Rh6Zn5Si(011) surface [Immm, orthorhombic], outermost layer a half layer of Zn, subsurface Rh, Zn and Rh
functional: r²SCAN
specific surface energy: 2.12 J m-2

kiddcreekite (Cu6SnWS8), Sn-on-Cu antisite defect (Sn(Cu)), in the growth regime where the defect forms most readily
functional: r2SCAN with HSE06 band edges
remark: further charges may be stable
formation energy ΔEf with the Fermi level at the center of the bandgap: 1.48 eV

Al2Mo3O12 [Pbcn], O vacancy, site 8d at 0.24 0.18 0.49
functional: r2SCAN with HSE06 band edges
E_ZPL (hole capture, initial charge +1): 2.69 eV
relaxation energy E_rel (hole capture, initial charge +1): 1.21 eV
mean phonon energy ħω for hole capture at q = +1: 67 meV
classical barrier for nonradiative hole capture in charge state +1: 0.45 eV
emission peak energy for radiative hole capture in charge state +1: 1.48 eV
PL band width W(300 K) for hole capture by the +1 state: 0.72 eV

PbAl2O4(120) surface [Ama2, orthorhombic], outermost layer a half layer of O, subsurface O and Al, from the bulk band edges
functional: HSE
ionization potential (IP): 7.48 eV

Bi6GeSe10 [R-3m], (0001) surface, ending in Se over Bi, Se, Bi, Se, Se, Bi, Se and Ge, from the bulk band edges
functional: r2SCAN+rVV10
electron affinity: 5.03 eV

AuAsO4 [C2/c, monoclinic], substitutional N on the O site (N(O)), 8f site at (0.02, 0.23, 0.07), in equilibrium with the host's decomposition products
functional: r2SCAN with HSE06 band edges
formation energy ΔEf with the Fermi level at the center of the bandgap: 4.22 eV

Mg2Pt3O8 [C2/m, monoclinic], substitutional C on the O site (C(O)), 4i Wyckoff site with reduced coordinates (0.1, 0, 0.36)
functional: r2SCAN with HSE06 band edges
remark: further charges may be stable
(0/-1) defect level above the top of the valence band: 2.03 eV
(0/-1) defect level below the bottom of the conduction band: 1.01 eV

Cu2ZnSiTe2Se2 [Fmm2], (100) surface, ending in half a plane of Cu over Se, from the bulk band edges
functional: r²SCAN
ionization potential (IP): 4.96 eV

MgHg2Se3 [Imm2], Hg vacancy, in the growth that favours it most
functional: r2SCAN+rVV10 with HSE06 band edges
remark: further charges may be stable
formation energy at the VBM for charge state +4: 1.52 eV
formation energy at the VBM for charge state +3: 1.40 eV
formation energy at the VBM for charge state +2: 1.29 eV
formation energy at the VBM for charge state 0: 1.83 eV
formation energy at the VBM for charge state -2: 2.74 eV

Ce2NiB10(010) surface [Pbam, orthorhombic], outermost layer 2 B, subsurface Ce
functional: r²SCAN
E_vac − EF: 3.41 eV

orthorhombic BaF2 [Pnma, orthorhombic], interstitial H atom (H(i))
functional: r2SCAN with HSE06 band edges
(+1/-1) defect level above the top of the valence band: 5.87 eV
(+1/-1) defect level below the bottom of the conduction band: 3.25 eV

La2GeI2 [R-3m, rhombohedral], substitutional vanadium on the La site, in the growth regime where the defect forms most readily
functional: r2SCAN+rVV10 with HSE06 band edges
remark: further charges may be stable
formation energy ΔEf with the Fermi level at the center of the bandgap: 2.35 eV

Nd3FeGaSe7(10-10) surface [P63, hexagonal], outermost layer a half layer of Fe, subsurface Se, Se, Se, Nd, Nd, Se, GaSe, Nd, Se, Se, Se, Se, Nd, GaSe, Se, Nd, Nd, Se, Se, Se, 2 Fe and Se
functional: r²SCAN
remark: 4f moments left out
magnetization integrated within the sphere around each topmost Fe atom: 3.16 Bohr magnetons

SiAsTe3 [R-3, rhombohedral], neutral Te vacancy (V(Te)), Te-rich limit
functional: r2SCAN+rVV10
formation energy before relaxation: 2.23 eV
variation of the total magnetic moment: 0.0 Bohr magnetons

Ba2Mn2OSe2F2 [I4/mmm, tetragonal], Ba vacancy diffusion, ion charge: 2, path: the easiest
functional: r2SCAN on a learned potential's paths
migration barrier: 1.71 eV

MnF4(110) surface [I41/a, tetragonal], outermost layer 2 F, subsurface a half layer of F, a half layer of F and 2 Mn, from the bulk band edges
functional: r2SCAN+U
electron affinity: 8.73 eV

zinc-blende ZnS [F-43m], Zn vacancy
functional: r²SCAN
remark: the host may rearrange around v_Zn(+1)
(+1/0) defect level above the top of the valence band: -0.13 eV

CaSi3 [I4/mmm], (001) surface, ending in half a plane of Ca over Ca
functional: r²SCAN
out-of-plane displacement of outer calcium atoms (positive away from the slab centre): -0.25 Å

tetragonal PbTeO3, interstitial H atom (H(i))
functional: r2SCAN with HSE06 band edges
number of unpaired spins in charge state +1: 0.00
number of unpaired spins in charge state 0: 1
number of unpaired spins in charge state -1: 0.00

Sc2In(11-20) surface [P63/mmc, hexagonal], outermost layer Sc2In, subsurface Sc2In
functional: r²SCAN
magnetization integrated within the sphere around each topmost Sc atom: 0.36 Bohr magnetons

o-HfO2 [Pca21, orthorhombic], substitutional Ta on the Hf site complexed with substitutional Y on the Hf site (Ta(Hf)–Y(Hf))
functional: r²SCAN
remark: some electrons of Ta_Hf–Y_Hf(-3) may be the host's own
Eb for (Ta(Hf)-Y(Hf)) (q = -3) from Ta(Hf) (q = -2) + Y(Hf) (q = -1) (positive = bound): 0.01 eV

Sc5Rh4Si10(221) surface [P4/mbm, tetragonal], outermost layer a half layer of Si, subsurface Sc
functional: r²SCAN
E_vac − EF: 3.91 eV

double perovskite Sr2ZnMoO6 [I4/m, tetragonal], interstitial H atom (H(i))
functional: r2SCAN with HSE06 band edges
remark: further charges may be stable
(+1/0) defect level above the top of the valence band: 3.05 eV
(+1/0) defect level below the bottom of the conduction band: 0.59 eV

Li13Sn5(10-11) surface [P-3m1, trigonal], outermost layer Sn, subsurface Li, Li, Li, Li, Sn, Li, Li and Sn and, on the other side, outermost layer Li, subsurface Li, Li, Li, Sn, Li, Li and Sn
functional: r²SCAN
surface energy averaged over both terminations: 0.77 J m-2
mean direction-averaged surface stress (tensile positive): 0.2 N/m